DFT results

We ran r2SCAN+rVV10 on the reaction N-AlMe2* + N2H4 → N-AlMe(NHNH2)* + CH4 (co-reactant's ligand exchange; following N-H* + AlMe3 → N-AlMe2* + CH4; the grafted Al is bonded to one N and one NH2 of the surface) on AlN(10-10), with one NH2 on each top Al and one H on each top N (0.93 nm² cell) (remark: the saddle covers only part of the step) and found that its Bader charge of reacting Al (TS) is 2.47 e and its Bader charge of reacting C (TS) is -0.62 e.
When OH adsorbed on Al-terminated θ-CuAl2(001) is calculated with r2SCAN+rVV10//rev-vdW-DF2 (remark: the same calculation in rev-vdW-DF2 missed its lab check), the formation energy ΔE_f with respect to gaseous H₂O and H₂ is -1.74 eV.
When the gas-phase reaction CH3CHCO → CH2CHCO + H is calculated with rev-vdW-DF2//PBE0-D3(BJ) (remark: not checked against measurements), the ΔH_r(T = 298 K) is 364.9 kJ mol⁻¹.
When wurtzite GaN alloyed with B at 4.17% of the cation sites (stress-free, one quasi-random Ga46B2N48 cell) is calculated with r2SCAN (remark: not checked against measurements), the a is 3.158 angstrom and the unit-cell edge c is 5.144 angstrom.
When [Ta(C₆H₆O₇)(OH)₃(H₂O)] in water (octahedral, singlet, ligand bound by 1 alcohol O and 1 carboxyl O, protonated at carboxyl O ×2; ligand, in any protonation state: citrate) is calculated with ωB97M-V/SMD//B3LYP-D4 with 12 explicit outer waters, the combined IAO charge of all outer-sphere H2O molecules is 0.18 e.
When a single water molecule incorporated molecularly or as two hydroxyl groups in amorphous InGaZnO₄ with a low density of 5.24 g cm⁻³ (at a site beside a void where it rests at charge 0 as two hydroxyls, with O bonded to Zn at 2.04 Å, In at 2.21 Å, Zn at 2.27 Å, and O bonded to Zn at 1.98 Å, In at 2.15 Å) is calculated with HSE06 (relaxed in HSE06) (remark: a learned potential made the glass; not checked against measurements, and a related check on crystals missed; one site in one model), the energy difference ΔE (two hydroxyls minus intact molecule) is -0.46 eV.
We ran r2SCAN-D4//ωB97X-D3(BJ) on the gas-phase dissociative ionization e⁻ + ZrEtCl3 → ZrCl3⁺ + C2H5 + 2 e⁻ (remark: not checked against measurements) and found that its thermodynamic energy threshold E_thr at 0 K is 10.41 eV.
We ran r2SCAN+rVV10 on an In atom (bonded to 3 C, and to O of the surface) of intact adsorbed InMe3 on α-cristobalite SiO₂(101) with OSiMe3 and OH coverages of 2.4 and 2.4 nm⁻² (coverage 0.61 per nm²) (remark: one of several forms of this termination) and found that its smallest bonded In–C distance is 2.17 angstrom, its maximum In–C bond length is 2.19 angstrom, its In–O bond length to the surface is 2.42 angstrom and its perpendicular height above the outermost heavy atom of the adsorbate-free substrate is -1.3 angstrom.
We ran r2SCAN-D4//ωB97X-D3(BJ) on gaseous PPhCl2 (name: dichloro(phenyl)phosphine) (remark: not checked against measurements) and found that its IP_vert is 9.02 eV, its adiabatic IP is 8.30 eV, its vertical electron affinity is 0.32 eV, its adiabatic electron affinity is 1.30 eV and its vertical detachment energy of the anion is 3.38 eV.
When the reaction CH2CHCH2* → CH2CCH2* + H* on Mo(111) is calculated with harmonic transition-state theory on rev-vdW-DF2 (remark: this method missed its lab check on barriers), the log10(k_1/s⁻¹), forward step, T = 200 °C is 6.2, the log10(k_1/s⁻¹), forward step, T = 300 °C is 7.4, the log10(k_1/s⁻¹), forward step, T = 400 °C is 8.2 and the log10 of the reverse rate coefficient in s⁻¹ per surface site at 300 °C, for unit coverages of the reacting species is 5.4.
We ran transition-state theory on r2SCAN+rVV10 on the reaction N-Zr(C5H5)(NMe2)2* + NH3 → N-Zr(C5H5)(NH2)(NMe2)* + HNMe2 (co-reactant's ligand exchange; following N-H* + ZrCp(NMe2)3 → N-Zr(C5H5)(NMe2)2* + HNMe2; the grafted Zr is bonded to one NH of the surface) on β-Si3N4(0001) with 6.0 NH2 and 6.0 NH per nm² (1.50 nm² cell) (remark: this method missed its lab check on barriers) and found that its log10 of the number of barrier crossings per second per free site from the gas at 1 Torr, 100 °C is -2.1, its log10 of the number of barrier crossings per second per free site from the gas at 1 Torr, 200 °C is -1.2, its log10 of the number of barrier crossings per second per free site from the gas at 1 Torr, 300 °C is -0.6, its log10 of the number of barrier crossings per second per free site from the gas at 1 Torr, 400 °C is -0.2, its log₁₀ of the first-order rate constant for reaction from the adsorbed state, in s⁻¹, at 100 °C is 5.0 and its log₁₀ of the first-order rate constant for reaction from the adsorbed state, in s⁻¹, at 200 °C is 6.8.
We ran PBE0-D3(BJ)//ωB97X-D3(BJ) on the reactant complex of the gas-phase abstraction Ru(dmpd)2 + H → Ru(CH3C(CH2)CHC(CH2)CH2)(dmpd) + H2 (doublet; dmpd: 2,4-dimethylpentadienyl) (remark: not checked against measurements) and found that its ΔH(298 K) relative to separated reactants is -65.3 kJ mol⁻¹.
When initially clean Ge(100)-p(2×2) with buckled dimers after adsorption of 6.3 HBr molecules per nm² (1.28 nm² cell) is calculated with r2SCAN+rVV10 (remark: a rebuilt layer, which a real surface needn't reach; this method missed its lab check on level shifts), the E_vac(modified) − E_vac(unmodified), each relative to the potential deep in the slab is 0.91 eV.
When a Ru monomer on Pt(100) is calculated with transition-state theory on RPBE with r2SCAN+rVV10's prefactor (remark: the same calculation in r2SCAN+rVV10 missed its lab check on barriers; the prefactor is assumed, and may be tenfold off), the surface exchange rate per path for the adatom at 25 °C is 1.9e+08 s⁻¹, the surface exchange rate per path for the adatom at 100 °C is 1.3e+09 s⁻¹, the surface exchange rate per path for the adatom at 250 °C is 1.2e+10 s⁻¹ and the surface exchange rate per path for the adatom at 400 °C is 4.2e+10 s⁻¹.
When atomic Br adsorbed on bare C54-TiSi2(001) (coverage 0.64 per nm²) is calculated with r2SCAN+rVV10 (remark: not checked against measurements; the clean slab may have lower forms; the thin slab distorts; the surface is metastable, as it has a lower form; a bond of the surface opens), the E_ad (negative values indicate attraction to the surface) is -3.92 eV and the adsorption energy per half Br₂ molecule consumed, free Br₂ as reference is -2.75 eV.
When the gas-phase reaction iPr-dad → CH3CH(CH3)NCHCHNCHCH3 + CH3 (iPr-dad: 1,4-diisopropyl-1,4-diazabutadiene) is calculated with PBE0-D3(BJ), the ΔH_r(T = 298 K) is 274.2 kJ mol⁻¹ and the entropy of reaction at 298 K and 1 bar is 181 J/(mol K).